Computed values

Y7ScO4 (yttrium scandium oxide) (space group C2, #5) by LDA (remark: doubtful: it includes the strain energy of another functional's geometry) => energy of mixing from Sc2O and Y2O in the I41/amd structure 15.44 meV/atom